First-principles data

formula & system & functional & remark & ⟨ICOHP⟩ of F–P bonds, added F bound to 1 P [eV] & ICOBI-derived mean bond order of F–P bonds formed by added F having 1 P in the first coordination shell \\
\hline
initially bare InP(110), after adsorbing 4.1 F per nm² & 1.47 nm² cell & r2SCAN+rVV10 & a rebuilt layer, which a real surface needn't reach; from a provisional projection & -9.28 & 0.72 \\